HSEsol run on Ca2Pt3ZnSi4 [P-4m2], neutral Zn-on-Si antisite (site 3 of 3), 40-atom cell finished: DOS near EF (about ±0.4 eV) = 0.311 states/eV per atom
GGA-PBEsol run on Cr2Co [I4/mmm], Al(Co), sublattice concentration 1/9 finished: DOS near EF (about ±0.4 eV) = 0.993 states/eV per atom
HSE run on Zr4PdPt3In8 [I4/mmm] finished: DOS near EF (about ±0.4 eV) = 0.352 states/eV per atom
vdW-DF3-opt2 run on Ca4Ag2CN [Amm2] finished: DOS near EF (about ±0.4 eV) = 0.407 states/eV per atom
optB88-vdW run on Sn2Si2CGe3 [Cmm2] finished: DOS near EF (about ±0.4 eV) = 0.056 states/eV per atom
HSE run on Ti2ZnSb3 [P-4m2] finished: DOS near EF (about ±0.4 eV) = 0.498 states/eV per atom
vdW-DF-cx run on PtPdTe3S, sheet finished: DOS near EF (about ±0.4 eV) = 0.479 states/eV per atom
r²SCAN+SOC run on La4SiAs2Se [P2/m], P substituting for Si, 25% P (remark: doubtful: the average over energy may be far from the value at the Fermi level itself, and can even change the other way) finished: DOS near EF (about ±0.4 eV) = 0.214 states/eV per atom
r²SCAN run on Hf2Nb4CN5 [P3m1], V(N) (q = 0) (site 1 of 5), 48-atom supercell finished: DOS near EF (about ±0.4 eV) = 0.316 states/eV per atom
GGA-PBEsol run on SrHfIr2Al [I-4m2], neutral Ir vacancy, 25-atom cell finished: DOS near EF (about ±0.4 eV) = 0.549 states/eV per atom
HSE run on La2CuZn4Ga3 [P-4m2], H(i) (q = 0), 30-atom supercell finished: DOS near EF (about ±0.4 eV) = 0.317 states/eV per atom
SG4 run on Ru5AuGa6 [Immm], Au(Ru) (q = 0) (site 2 of 3), 24-atom supercell finished: DOS near EF (about ±0.4 eV) = 0.280 states/eV per atom
r²SCAN+rVV10 run on ordered RuGe0.5Si0.5 [Fm-3m], Ge(Ru) (q = 0), 32-atom supercell finished: DOS near EF (about ±0.4 eV) = 0.279 states/eV per atom
vdW-DF-cx run on Zr3AlC2 MAX phase [P63/mmc], Si substituting for C, 1 in 16 finished: DOS near EF (about ±0.4 eV) = 0.321 states/eV per atom
GGA-PBEsol run on CoNiPt2 [P4/mmm] finished: DOS near EF (about ±0.4 eV) = 1.340 states/eV per atom, spin polarization P close to the Fermi level = -52.98 %, maximum site-projected spin moment = 1.884 Bohr magnetons, orbital magnetic moment of the most magnetic element = 0.109 Bohr magnetons, mixing energy relative to CoPt and NiPt in the P4/mmm structure = 6.452 meV/atom
rVV10 run on CaMgAg2Au3 [C2] finished: DOS near EF (about ±0.4 eV) = 0.326 states/eV per atom